We ran transition-state theory on ωB97M(2)//PBE0-D3(BJ) with Lindemann falloff on the gas-phase reaction cyclo[CH2CH2CH2CHCH] → CpH + H2 (remark: the same calculation in ωB97M-V missed its lab check on main-group rates) and found that its log10 of the rate constant in s⁻¹ (300 °C, in 100 Pa of N2) is -9.9. We ran CCSD(T)//ωB97X-D3(BJ) on the gas-phase reaction e + Rh(CO)(PF3) → CO⁺ + Rh(PF3) + 2e (remark: not checked against measurements; some of this molecule's thresholds have a large triples correction) and found that its thermochemical threshold energy at 0 K is 15.47 eV.